{"compound": "a Si vacancy near the interface of HfO2/SiO2 on Si(110)", "system": "0.8 Å into the Si from interface 1, the upper (110) face of Si against SiO2, at a site bonded to 1 O + 3 Si, Fermi level at the VBM of Si, against Si", "method": "DFT (r2SCAN)", "remark": "one site in one model; includes a wider rearrangement of the stack; the carrier is trapped on other atoms nearby; not checked against measurements", "defect formation energy in charge state -1 [eV]": 2.85}
{"compound": "Me-amd adsorbed on Al-terminated NiAl(100)", "system": "Me-amd: N,N'-dimethylacetamidinate", "method": "RPBE//rev-vdW-DF2", "remark": "the same calculation in rev-vdW-DF2 missed its lab check", "ΔEf (vs. CH4(g), NH3(g), H2(g)) [eV]": 3.75}
{"compound": "SiIN(CH3)2 adsorbed on the Si-terminated Mo5Si3(110) surface", "method": "r2SCAN+rVV10//rev-vdW-DF2", "remark": "the same calculation in rev-vdW-DF2 missed its lab check", "formation energy, gas references CH4, NH3, SiH4, HI and H2 [eV]": -0.42}
{"compound": "CHOH adsorbed on Mo(321) precovered with 9.0 CO per nm²", "system": "1.11 nm² cell", "method": "optB88-vdW//rev-vdW-DF2", "remark": "the same calculation in rev-vdW-DF2 missed its lab check on clean surfaces; the layer rearranges into a higher form than its reference, and a lower one may exist; the layer has a lower arrangement that the search missed; the search may have missed a lower arrangement of the layer", "ΔEf (vs. CH4(g), H2O(g), H2(g)) [eV]": 1.25, "change in adsorbate binding energy from the clean surface (positive = weakened, negative = strengthened) [eV]": 0.32}
{"compound": "Ir(CH2CCH2)(ads) on N-precovered Ir(111) with an N areal density of 5.8 × 10^14 cm⁻²", "system": "slab area 1.03 × 10⁻¹⁴ cm² per cell", "method": "RPBE//rev-vdW-DF2", "remark": "the same calculation in rev-vdW-DF2 missed its lab check on clean surfaces", "formation energy E_f with respect to solid iridium and gaseous CH4 and H2 [eV]": 5.34, "change in adsorbate binding energy from the clean surface (positive = weakened, negative = strengthened) [eV]": 0.61}
{"compound": "CCHCHCC on Al-terminated ZrAl3(110) with the ZrAl₃-type (D0₂₃) structure", "method": "RPBE//rev-vdW-DF2", "remark": "the same calculation in rev-vdW-DF2 missed its lab check", "E_form using CH4 gas and H2 gas as references [eV]": 8.27}
{"compound": "interstitial O in amorphous In-Ga-O with an In/Ga atomic ratio of 1/5", "system": "site hosting a peroxo group at defect charge 0, each O bound to two Ga (2.00, 2.09 Å for one and 1.87, 1.99 Å for the other), Fermi level at the bottom of the conduction band, with respect to 1/2 O2", "method": "DFT (r2SCAN)", "remark": "a learned potential made the glass; not checked against measurements, and a related check on crystals missed; one site in one model; includes a lasting rearrangement of the glass", "formation energy in charge state 0 [eV]": 0.92}
{"compound": "H interstitial near SiO2/Si(001) with 1.5% biaxial tension", "system": "1.2 Å into the amorphous SiO2 from interface 1, bonded to 1 Si at charge +1, bonded to 1 H at charge -1, Fermi level at the VBM of Si, against H2 molecules", "method": "hybrid DFT (HSE06)", "remark": "one site in one model; its rebonding leaves an atom further out short of a bond; the defect moves or rebonds away from this site; not converged with the cell's size; its depth differs with its charge; not checked against measurements", "defect formation energy in charge state -1 [eV]": 1.92}
{"compound": "an O vacancy near the interface of orthorhombic HfO2(100) on amorphous Al2O3", "system": "5.1 Å into the amorphous Al2O3 from interface 2, at a site bonded to 3 Al, Fermi level at the VBM of orthorhombic HfO2, against O2 molecules", "method": "HISS", "remark": "one site in one model; not checked against measurements", "defect formation energy in charge state +1 [eV]": 2.91, "defect formation energy in charge state 0 [eV]": 6.90}
{"compound": "near-interface As vacancy at Al2O3 on cation-terminated In0.5Ga0.5As(001)", "system": "2.0 Å into the In0.5Ga0.5As from interface 1, the upper cation-terminated (001) face of In0.5Ga0.5As against Al2O3, at a site bonded to 2 Ga + 2 In, Fermi level at the VBM of In0.5Ga0.5As, against grey As", "method": "DFT (r2SCAN)", "remark": "one site in one model; not checked against measurements", "defect formation energy in charge state +3 [eV]": 2.51, "defect formation energy in charge state +2 [eV]": 2.46}
{"compound": "substitutional N at the O site in a-InGaZnO with In:Ga:Zn = 2:2:1", "system": "site: O, original coordination: 2 Ga (1.85, 1.86 Å) + 1 In (2.25 Å), Fermi level: CBM, reference states: ½N2 and ½O2", "method": "HSE06 (relaxed in HSE06)", "remark": "a learned potential made the glass; not checked against measurements, and a related check on crystals missed; one site in one model", "formation energy in charge state +1 [eV]": 5.22}
{"compound": "SiH3SiH2SiH2 on Co/Si-terminated CoSi(100) in the presence of preadsorbed PF3 (4.3 × 10¹⁴ cm⁻²)", "system": "slab area 1.17 × 10⁻¹⁴ cm² per cell", "method": "r2SCAN+rVV10//rev-vdW-DF2", "remark": "the same calculation in rev-vdW-DF2 missed its lab check on clean surfaces; an adsorbed state may be short-lived; the slab's lower magnetic state isn't used", "E_form using SiH4 gas and H2 gas as references [eV]": -0.88}
{"compound": "HCOO adsorbed on Rh(111) precovered with 3.0 PF3 per nm²", "system": "1.01 nm² cell", "method": "r2SCAN+rVV10//rev-vdW-DF2", "remark": "the same calculation in rev-vdW-DF2 missed its lab check on clean surfaces; the slab's lower magnetic state isn't used", "ΔEf (vs. H2O(g), CH4(g), H2(g)) [eV]": 1.10, "change in adsorbate binding energy from the clean surface (positive = weakened, negative = strengthened) [eV]": -0.06}
{"compound": "Rh(CH2CHCH2) adsorbed on the Si-terminated (011) surface of MnP-type RhSi (axes b < a < c) with 15.2 Si per nm² adsorbed beforehand", "system": "slab area 1.58 × 10⁻¹⁴ cm² per cell", "method": "rev-vdW-DF2", "remark": "this method missed its lab check on clean surfaces", "formation energy E_f with respect to solid rhodium and gaseous CH4 and H2 [eV]": 1.46, "change in adsorbate binding energy from the clean surface (positive = weakened, negative = strengthened) [eV]": -0.64}
{"compound": "nitrogen substituting for oxygen near the interface of amorphous HfO2 on amorphous In3GaZn2O8", "system": "0.5 Å into the amorphous In3GaZn2O8 from interface 1, at a site bonded to 1 Ga + 1 Hf + 1 Zn, Fermi level at the VBM of amorphous In3GaZn2O8, against N2 molecules and O2 molecules", "method": "DFT (r2SCAN)", "remark": "one site in one model; includes a wider rearrangement of the stack; not converged with the cell's size; its depth differs with its charge; not checked against measurements", "defect formation energy in charge state +4 [eV]": 2.69}
{"compound": "carbon interstitial near the heterointerface of an amorphous Al2O3 film on amorphous InGaZn4O7", "system": "1.3 Å into the amorphous Al2O3 from interface 2, bonded to 2 O + 1 Zn at charge +2, bonded to 1 Al + 1 In + 2 O at charge 0, Fermi level at the VBM of amorphous InGaZn4O7, against graphite", "method": "HISS", "remark": "one site in one model; includes a wider rearrangement of the stack; not converged with the cell's size; not checked against measurements", "defect formation energy in charge state +1 [eV]": 1.00, "defect formation energy in charge state 0 [eV]": 4.07}
{"compound": "CH3N on η2-CuAl(001) with mixed Al/Cu termination (cell axes ordered b < c < a)", "method": "RPBE//rev-vdW-DF2", "remark": "the same calculation in rev-vdW-DF2 missed its lab check", "ΔEf (vs. CH4(g), NH3(g), H2(g)) [eV]": 1.22}
{"compound": "cyclo[C(CH3)(SiI2)CHCHCHCH] on Si-terminated ZrSi2(021) (c < a < b)", "method": "optB88-vdW//rev-vdW-DF2", "remark": "the same calculation in rev-vdW-DF2 missed its lab check; some starts fell apart, so it may be short-lived", "ΔEf [CH4(g)/SiH4(g)/HI(g)/H2(g) reference] [eV]": 3.51}
{"compound": "F on O's site in amorphous In-Ga-Zn oxide (In:Ga:Zn = 5:1:6)", "system": "at an O site originally bonded to Zn at 1.97 Å, In at 2.05 Å, In at 2.12 Å, Zn at 2.33 Å, Fermi level at the conduction band minimum, against ½F2 and ½O2", "method": "HISS", "remark": "a learned potential made the glass; not checked against measurements; one site in one model; includes a lasting rearrangement of the glass", "formation energy in charge state +1 [eV]": -0.82}
{"compound": "SiH3 adsorbed on Si-terminated NiSi2(111) precovered with 9.5 Cl per nm²", "system": "1.15 nm² cell", "method": "RPBE//rev-vdW-DF2", "remark": "the same calculation in rev-vdW-DF2 missed its lab check on clean surfaces; the surface itself rearranges; the layer rearranges into a higher form than its reference, and a lower one may exist", "E_form using SiH4 gas and H2 gas as references [eV]": 1.46, "change in adsorbate binding energy from the clean surface (positive = weakened, negative = strengthened) [eV]": 1.75}
{"compound": "CH2OH adsorbed on Ru(0001) precovered with 0.6 cymene per nm²", "system": "1.59 nm² cell, cymene: p-cymene", "method": "rev-vdW-DF2", "remark": "this method missed its lab check on clean surfaces", "ΔEf (vs. CH4(g), H2O(g), H2(g)) [eV]": 0.82}
{"compound": "an O vacancy near the interface of amorphous La2O3 on amorphous SiO2", "system": "1.6 Å into the amorphous SiO2 from interface 1, at a site bonded to 2 Si, Fermi level at the VBM of amorphous La2O3, against O2 molecules", "method": "HISS", "remark": "one site in one model; the defect moves or rebonds away from this site; not converged with the cell's size; not checked against measurements", "defect formation energy in charge state +2 [eV]": -0.10}
{"compound": "interface-adjacent O vacancy for o-Hf0.5Zr0.5O2(100) on a-Al2O3", "system": "0.8 Å into the orthorhombic Hf0.5Zr0.5O2 from interface 1, at a site bonded to 1 Al + 1 Hf + 1 Zr, Fermi level at the VBM of orthorhombic Hf0.5Zr0.5O2, against O2 molecules", "method": "hybrid DFT (HSE06)", "remark": "one site in one model; not checked against measurements", "defect formation energy in charge state +2 [eV]": -2.74, "defect formation energy in charge state +1 [eV]": 1.75, "defect formation energy in charge state 0 [eV]": 6.38}
{"compound": "Ge vacancy near the interface of pseudomorphic Si on Si0.75Ge0.25(001)", "system": "7.5 Å into the Si0.75Ge0.25 from interface 1, site bonded to 2 Ge + 2 Si, EF at the Si0.75Ge0.25 VBM, vs. Ge", "method": "HISS", "remark": "one site in one model; a nearby site is lower; a lower state of another sort isn't counted; not checked against measurements", "defect formation energy in charge state -2 [eV]": 5.96}